Computed values

When the (100) surface of Sc4InN5 (space group C2/m) (13.8 Å film) is calculated with MACE-MPA-0 (machine-learned potential), the γ_surf is 2.75 J/m^2.